According to diffusion Monte Carlo on cohesion (with LDA's fixed nodes), Al2BeN4Si (Pc) has an E_coh (DMC) of 5.83 eV per atom.